DFT results

α-Al<sub>2</sub>O<sub>3</sub> in #167, Ca<sub>Al</sub>–Zr<sub>Al</sub> center, charge -1, spin 1/2, about C3 symmetry, nucleus: O with 4 Al at 1.86 to 1.98 Å, 3.42 Å from the atom with the most spin, mean of 3 alike by hybrid DFT (HSE06) => ¹⁷O principal hyperfine coupling constant (smallest in magnitude) -3.68 MHz, principal component of A(¹⁷O) with the second-largest magnitude -3.72 MHz, ¹⁷O principal hyperfine coupling constant (largest in magnitude) -5.81 MHz, A<sub>iso</sub>^core(¹⁷O) 0.29 MHz
indium gallium oxide (amorphous, 2 In per 1 Ga), O atom (bonded to 3 In; 2.72 Å from the defect) at an O vacancy with one H 4.3 Å away (charge -1; as H on metal; the missing O was bonded to 2 In and 1 Ga; the metals nearest to the vacant site are In at 1.8 Å, In at 2.0 Å, In at 2.2 Å, In at 2.3 Å and In at 3.8 Å) by HSE06 on r2SCAN geometries (remark: such values missed their lab check; a learned potential made the glass; it may ionize in a larger cell; metals trap two of the electrons, and in HSE06 such forms are almost never as stable as charge +1) => ¹⁷O quadrupole coupling constant (C_Q) 6.17 MHz
an O vacancy near the interface of amorphous Al2O3 on bixbyite In2O3(001), 7.2 Å into the bixbyite In2O3 from interface 2, at a site bonded to 4 In by hybrid DFT (HSE06) (remark: one site in one model; one charge is only metastable; this method missed its lab check) => +1/0 CTL referenced to the VBM of amorphous Al<sub>2</sub>O<sub>3</sub> 2.40 eV, separation between the amorphous Al<sub>2</sub>O<sub>3</sub> conduction-band edge and the +1/0 trap level, E<sub>C</sub> − E<sub>t</sub> 3.04 eV
wurtzite BeO in P63mc, Li on Be's site next to a vacancy of Be, in its lowest form at each charge by DD-r2SCAN (remark: not checked against measurements) => (1−/0) charge transition level above the VBM 2.71 eV, dε(0/-1)/dP, referenced to the VBM 0 meV/GPa, linear pressure coefficient of E<sub>CBM</sub> − ε(0/-1) 51 meV/GPa
bare Mo(110), Ru atom (bonded to 5 C, and to 4 Mo of the surface) of intact adsorbed (benzene)(1,3-cyclohexadiene)ruthenium, coverage 0.89 per nm² by r2SCAN+rVV10 (remark: partly dissociated, with a bond stretched by over 18%) => min. Ru-C bond distance 2.18 angstrom, longest Ru–C bond 2.33 angstrom, distance from Ru to the nearest surface Mo atom 2.47 angstrom, maximum bond length r<sub>max</sub>(Ru–Mo_surf) 3.00 angstrom, height z (z = 0 at the top heavy atom of the adsorbate-free surface) 2.0 angstrom
amorphous In-Zn oxide (In:Zn = 1:2), O atom (bonded to 2 In and 2 Zn; 3.38 Å from the defect) at an O vacancy (charge +2; the missing O was bonded to 4 Zn; nearest metals Zn at 2.0 Å, Zn at 2.1 Å, Zn at 2.3 Å, Zn at 2.5 Å and Zn at 3.5 Å) by HSE06 on r2SCAN geometries (remark: such values missed their lab check; a learned potential made the glass; includes a lasting rearrangement of the glass) => ¹⁷O quadrupole coupling constant (C_Q) -2.02 MHz
SiC in #216, [100] tensile test at a constant confining pressure of 4 GPa, other stresses relaxed, stress and strain measured from the hydrostatically compressed state by DFT-PBEsol => true tensile stress at 15% strain 55.0 GPa, true tensile stress at 17.5% strain 63.8 GPa, true tensile stress at 20% strain 72.1 GPa, true tensile stress at 22.5% strain 79.7 GPa, true tensile stress at 25% strain 86.3 GPa, true tensile stress at 27.5% strain 92.0 GPa
zinc-blende GaAs in F-43m, Ir on Ga's site, net spin 1 μB at charge +1 and 2 μB at charge 0 by DFT (r2SCAN) (remark: the spin is unsure; such values missed their lab check) => Franck–Condon relaxation energy in charge state +1 after a vertical transition from charge state 0 0.11 eV, Huang–Rhys S of the final charge state +1 after a vertical transition at the geometry of charge state 0 8.1, energy of the effective phonon mode at charge +1, 1D configuration coordinate for the +1/0 transition 13 meV, Franck–Condon relaxation energy in charge state 0 after a vertical transition from charge state +1 0.12 eV, Huang–Rhys S of the final charge state 0 after a vertical transition at the geometry of charge state +1 8.2, energy of the effective phonon mode at charge 0, 1D configuration coordinate for the +1/0 transition 13 meV
hexagonal GaN, Na<sub>Ga</sub>, charge +1, C3v symmetry, local vibrational mode: the 3rd highest of 3, mostly of atoms other than the defect's Na, in a phonon gap by RPBE at r2SCAN's lattice (remark: its lab check passed, but had no case like this; the ground state's spin is unsure) => harmonic frequency ω 455 cm⁻¹
cubic Y2O3 in Ia-3, Zr on Y's site next to Zr on Y's site, in its lowest form at each charge by DFT (r2SCAN) (remark: not checked against measurements) => relaxation volume for q = -1, E<sub>F</sub> at the VBM -5.5 Å³, trace of the relaxation volume tensor for q = -1, E<sub>F</sub> at the CBM -9.9 Å³
zircon-type ZrSiO<sub>4</sub>, Vac<sub>O</sub>–Vac<sub>O</sub> center, charge -3, spin 1/2, about C1 symmetry, nucleus: Si with 3 O at 1.70 to 1.73 Å, 2.75 Å from the atom with the most spin by hybrid DFT (HSE06) => site spin magnetisation (Voronoi-cell integration) 0.071 electrons, s-projected spin magnetization within the atom's PAW sphere -0.006 electrons, N<sub>p</sub>↑ − N<sub>p</sub>↓ in the atom's PAW sphere 0.004 electrons, atomic d spin population ρ<sub>d</sub> (PAW sphere) 0.010 electrons
bare anatase TiO2(101), surface O atom (bonded to 2 Ti, and to Al of the adsorbate; level with the adsorbate-free surface's top heavy atom) beside intact adsorbed AlMe2(OiPr), coverage 0.86 per nm² by r2SCAN+rVV10 => min. O-Ti bond distance 1.92 angstrom, longest O–Ti bond 1.97 angstrom, r(O_surf–Al_ads) 1.86 angstrom
TaSi2 in P6222, In migration by the interstitial mechanism by DFT (r2SCAN) => magnetic moment of In in the lowest-energy state 0 μB, ΔV<sub>rel</sub> (ground state) 27.1 Å³, nearest indium-silicon separation in the lowest-energy state 2.64 angstrom, nearest indium-tantalum separation in the lowest-energy state 2.72 angstrom
H interstitial (H_i) near the interface, o-Hf<sub>0.5</sub>Zr<sub>0.5</sub>O<sub>2</sub>(100) on a-Al<sub>2</sub>O<sub>3</sub>, host a-Al<sub>2</sub>O<sub>3</sub>, depth from interface 1: 3.5 Å, bonded neighbors: 1 O at q = +1, 2 Al at q = -1 by HISS (remark: one site in one model; its depth differs with its charge; the same calculation in HSE06 missed its lab check) => CTL (+1/-1) relative to the o-Hf<sub>0.5</sub>Zr<sub>0.5</sub>O<sub>2</sub> VBM 4.81 eV
alpha-quartz SiO<sub>2</sub> in #154, Al<sub>Si</sub>–Li<sub>i</sub> center, charge +1, spin 1/2, about C1 symmetry, nucleus: O with 1 Si at 1.69 Å and 1 Al at 1.82 Å, with the most spin by hybrid DFT (HSE06) (remark: HSE06, which gave the structure, may spread the hole too far) => N<sub>p</sub>↑ − N<sub>p</sub>↓ in the atom's PAW sphere 0.620 electrons
O vacancy near the interface of orthorhombic HfO<sub>2</sub>(100) on amorphous SiO<sub>2</sub>, 1.9 Å into the amorphous SiO2 from interface 1, total charge 0, reaction: Si-Si + H2 → Si-H + H-Si by r2SCAN + harmonic transition-state theory (remark: one path at one site in one model; may include a change elsewhere in the stack; the products have a lower arrangement; only H's modes are counted; no tunnelling; not checked against measurements) => k<sub>H</sub>/k<sub>D</sub> for the reverse reaction at 125 °C 2.9, k<sub>H</sub>/k<sub>D</sub> for the reverse reaction at 400 °C 2.0